Simulation summary

Compound  Symmetry  Theory  Formation energy [eV/atom]
Hf2CAs  P6_3/mmc  hybrid DFT (HSE06)  -1.11